Calculated properties

Sn12Ge11TeO48 in P2/m, no. 10 was studied in r2SCAN, without spin-orbit coupling, at 300 K, where its DOS effective mass of electrons m_de equals 0.65 m_0 and its valence-band DOS effective mass equals 4.52 m_0.
Within HSE06, Mg7GeMo16O56 in P1, no. 1 is found to have a calculated band gap of 3.36 eV.
Within HSE06, Cu3Ta4O12 in Immm is found to have a ΔE_f of -2.28 eV per atom.
Within r2SCAN, Co2IrPt2 in R-3m, no. 166 is found to have a B_0 of 250 GPa.
Within r2SCAN, Li2Be7Nb2O11 in R3m, no. 160 is found to have an atomic volume of 7.9 Å3/atom.
Within r2SCAN+rVV10, a (13-3) slab of CuBeGaSe3 in Cc, no. 9 is found to have a specific surface energy of 0.59 J m-2.
Within r2SCAN+rVV10, K2GeF6 (potassium fluorogermanate) in P-3m1, no. 164 is found to have a net magnetization of 0.00 μ_B/atom.
A neutral missing Sn atom in Zr3Au4Sn4 in P-43m, no. 215 was studied in r2SCAN, where its total magnetic moment difference (cell with one vacancy minus perfect cell) equals 0.00 μB.
A (111) slab of CsCl-type MnNi was studied in r2SCAN, where its work function Φ equals 4.02 eV.
Cs2Zr9Ru12Al5Sn2 in P-4m2, no. 115 was studied in PBEsol, where its ΔE_f equals -0.54 eV per atom.
Within PBEsol, the (01-12) surface of Ba2Cu2Te in R-3m is found to have a work function Φ of 3.27 eV.
TiSi2O6 in I-42d, no. 122 was studied in HSE06, where its net magnetization equals 0.00 μ_B/atom.
ThMnSi in Pnma, no. 62 was studied in SCAN, where its ρ_calc equals 8.65 g/cc and its density of states at the Fermi energy equals 0.48 per eV per atom.
Within r2SCAN+U, at the ground state's structure, Sr3GeO5 in P4/ncc, no. 130 is found to have an estimated depth of the Ce³⁺ 5d level below the conduction band edge of 0.36 eV.
Y2Te2Se in R-3m, no. 166 was studied in r2SCAN, where its atomic volume equals 33.2 Å3/atom.
Within r2SCAN, FeSiN2 in Pna21, no. 33 is found to have a B_0 of 205 GPa.
Within r2SCAN, Rb2BaO2 in P-3m1, no. 164 is found to have a ΔE_f of -1.70 eV per atom.
Within r2SCAN+rVV10, a neutral Cd vacancy in HgCd5Te2Se4 in C2 is found to have a total magnetic moment difference (cell with one vacancy minus perfect cell) of 0.00 μB.
NaLiCaBr4 in Pnma, no. 62 was studied in r2SCAN, where its ρ_calc equals 3.16 g/cc, its formation energy with respect to competing phases equals 6 meV/atom and its cohesion energy equals 3.44 eV per atom.
Within r2SCAN, a (10-13) slab of La3InN2 in P63/mmc, no. 194 (remark: perhaps lowered by a distortion) is found to have a specific surface energy of 0.76 J m-2.
TiSnVO6 in P42nm, no. 102 was studied in r2SCAN+U, where its shear modulus μ equals 110 GPa and its Young's modulus equals 282 GPa.
The (01-15) surface of CuAu4 in R-3m was studied in r2SCAN, where its specific surface energy equals 0.95 J m-2. As measured, Cu0.2Au0.8 (alloy) has a mean surface energy of 1.14 J/m² (1123 K).
Fe4Ni5Al10 in I4/m was studied in r2SCAN, harmonic, where its lowest zone-center optical phonon frequency from r2SCAN (imaginary modes shown as negative) equals 161 1/cm, its highest optical phonon frequency at the Gamma point calculated with r2SCAN without LO/TO splitting equals 393 1/cm, its lowest r2SCAN phonon frequency at zone-boundary points q = G/2 (negative if imaginary) equals 95 1/cm, its r2SCAN imaginary soft-mode frequency (most negative value, 0 if none) equals 0 1/cm, its r²SCAN maximum phonon frequency ω_max equals 393 1/cm and its first moment of the normalized r2SCAN phonon density of states equals 259 1/cm.
Within NEVPT2, HgAl2O4 in Fd-3m, no. 227 is found to have a ligand-field excitation energy to the ⁴T_1(F) state of cobalt(II) of 0.89 eV and a d–d excitation energy to the ⁴T_1(P) state of Co(II) of 2.49 eV.
CsGaAs4 in Pnma, no. 62 was studied in r2SCAN+rVV10, where its atomic volume equals 27.5 Å3/atom.
Sc4HfSiO4(AsO4)4 in Imma was studied in r2SCAN, where its ΔE_f equals -2.66 eV per atom.
Ac2MgGeO6 in R-3, no. 148 was studied in r2SCAN, where its net magnetization equals 0.00 μ_B/atom.
A (0001) slab of RbTh2P3 in P-3m1, no. 164 was studied in r2SCAN+rVV10, where its valence band maximum below the vacuum level equals 1.67 eV.
Within HSE06, KDyO2 in R-3m, no. 166 (remark: 4f moments left out) is found to have a net magnetization of 0.00 μ_B/atom.
Within DD-r2SCANH with spin-orbit coupling, As2O5 (diarsenic pentoxide) in C2/c, no. 15 is found to have a calculated band gap of 5.31 eV.
Ag2GaAlO4 in P-3m1, no. 164 was studied in r2SCAN, where its ρ_calc equals 6.79 g/cc, its formation energy with respect to competing phases equals 9 meV/atom and its cohesion energy equals 4.72 eV per atom.
A (11-21) slab of Nd2CuGa3 in P6/mmm, no. 191 was studied in r2SCAN, where its specific surface energy equals 1.13 J m-2.